AgSbTeO6 (P-31c), at 600 K
functional: DFT-r2SCAN
phononic part of the thermal conductivity for heat flow along the crystallographic a axis: 2.7 W m⁻¹ K⁻¹
lattice thermal conductivity along the b axis: 2.7 W m⁻¹ K⁻¹
lattice thermal conductivity along the c axis: 0.58 W m⁻¹ K⁻¹

barium yttrium oxide (BaY<sub>2</sub>O<sub>4</sub>) (Cmcm, No. 63), T = 600 K
functional: DFT-r2SCAN
phononic part of the thermal conductivity for heat flow along the crystallographic a axis: 4.6 W m⁻¹ K⁻¹
lattice thermal conductivity along the b axis: 2.8 W m⁻¹ K⁻¹
lattice thermal conductivity along the c axis: 3.1 W m⁻¹ K⁻¹

BiMg<sub>2</sub>ScO<sub>6</sub> (R3, No. 146), T = 600 K
functional: DFT-r2SCAN
phononic part of the thermal conductivity for heat flow along the crystallographic a axis: 4.3 W m⁻¹ K⁻¹
lattice thermal conductivity along the b axis: 4.3 W m⁻¹ K⁻¹
lattice thermal conductivity along the c axis: 4.4 W m⁻¹ K⁻¹

vanadyl selenite (VO(SeO<sub>3</sub>)) (P2<sub>1</sub>/c, No. 14), T = 600 K
functional: r2SCAN+U
lattice thermal conductivity: 2.1 W m⁻¹ K⁻¹
κ<sub>L</sub> (isotopically pure): 2.1 W m⁻¹ K⁻¹
lattice thermal conductivity of a polycrystal with 100 nm grains: 1.9 W m⁻¹ K⁻¹
phonon thermal diffusivity: 0.72 mm²/s
C<sub>V</sub> per unit volume: 2.92 MJ/(m³ K)
heat-capacity-weighted relative anharmonic linewidth (% of phonon frequency): 5.1

cobalt orthogermanate (Co<sub>2</sub>GeO<sub>4</sub>) (R-3m, No. 166), T = 300 K
functional: r2SCAN+U
lattice thermal conductivity: 23 W m⁻¹ K⁻¹
κ<sub>L</sub> (isotopically pure): 23 W m⁻¹ K⁻¹
lattice thermal conductivity of a polycrystal with 100 nm grains: 11 W m⁻¹ K⁻¹
phonon thermal diffusivity: 7.4 mm²/s
C<sub>V</sub> per unit volume: 3.05 MJ/(m³ K)
heat-capacity-weighted relative anharmonic linewidth (% of phonon frequency): 1.4

europium hydride chloride (EuHCl) (P4/nmm, No. 129), T = 300 K
functional: DFT-r2SCAN
lattice thermal conductivity: 3.6 W m⁻¹ K⁻¹
κ<sub>L</sub> (isotopically pure): 3.6 W m⁻¹ K⁻¹
lattice thermal conductivity of a polycrystal with 100 nm grains: 2.6 W m⁻¹ K⁻¹
phonon thermal diffusivity: 2.2 mm²/s
C<sub>V</sub> per unit volume: 1.63 MJ/(m³ K)
heat-capacity-weighted relative anharmonic linewidth (% of phonon frequency): 2.5

BaAl2Si2O8 (C2/c), at 300 K
functional: DFT-r2SCAN
lattice thermal conductivity: 2.0 W m⁻¹ K⁻¹
κ<sub>L</sub> (isotopically pure): 2.0 W m⁻¹ K⁻¹
lattice thermal conductivity of a polycrystal with 100 nm grains: 1.7 W m⁻¹ K⁻¹
phonon thermal diffusivity: 1.1 mm²/s
C<sub>V</sub> per unit volume: 1.89 MJ/(m³ K)
heat-capacity-weighted relative anharmonic linewidth (% of phonon frequency): 2.5
expt.: thermal conductivity 1.42 W/(m K) (celsian, bulk mineral average, from water-saturated powder, needle probe)

MnAs<sub>2</sub>O<sub>4</sub> (P4<sub>2</sub>/mbc, No. 135), T = 300 K
functional: r2SCAN+U
lattice thermal conductivity: 4.0 W m⁻¹ K⁻¹
κ<sub>L</sub> (isotopically pure): 4.0 W m⁻¹ K⁻¹
lattice thermal conductivity of a polycrystal with 100 nm grains: 3.0 W m⁻¹ K⁻¹
phonon thermal diffusivity: 1.8 mm²/s
C<sub>V</sub> per unit volume: 2.17 MJ/(m³ K)
heat-capacity-weighted relative anharmonic linewidth (% of phonon frequency): 2.5

olivine MgNiSiO<sub>4</sub>, T = 300 K
functional: r2SCAN+U
phononic part of the thermal conductivity for heat flow along the crystallographic a axis: 6.7 W m⁻¹ K⁻¹
lattice thermal conductivity along the b axis: 13 W m⁻¹ K⁻¹
lattice thermal conductivity along the c axis: 14 W m⁻¹ K⁻¹

NdEr3S6 (P21/m), at 300 K
functional: DFT-r2SCAN
lattice thermal conductivity: 3.5 W m⁻¹ K⁻¹
κ<sub>L</sub> (isotopically pure): 3.6 W m⁻¹ K⁻¹
lattice thermal conductivity of a polycrystal with 100 nm grains: 2.3 W m⁻¹ K⁻¹
phonon thermal diffusivity: 2.1 mm²/s
C<sub>V</sub> per unit volume: 1.66 MJ/(m³ K)
heat-capacity-weighted relative anharmonic linewidth (% of phonon frequency): 1.7

CuZn<sub>2</sub>GaS<sub>4</sub> (I-42m, No. 121), T = 300 K
functional: DFT-r2SCAN
phononic part of the thermal conductivity for heat flow along the crystallographic a axis: 16 W m⁻¹ K⁻¹
lattice thermal conductivity along the b axis: 16 W m⁻¹ K⁻¹
lattice thermal conductivity along the c axis: 17 W m⁻¹ K⁻¹

rock-salt lead(II) telluride (Fm-3m, No. 225), T = 300 K
functional: r2SCAN+rVV10
lattice thermal conductivity: 1.9 W m⁻¹ K⁻¹
κ<sub>L</sub> (isotopically pure): 1.9 W m⁻¹ K⁻¹
lattice thermal conductivity of a polycrystal with 100 nm grains: 1.6 W m⁻¹ K⁻¹
phonon thermal diffusivity: 1.5 mm²/s
C<sub>V</sub> per unit volume: 1.20 MJ/(m³ K)
heat-capacity-weighted relative anharmonic linewidth (% of phonon frequency): 5.0
expt.: thermal conductivity 2.3 W/(m K) (NaCl type, 298 K, approximate)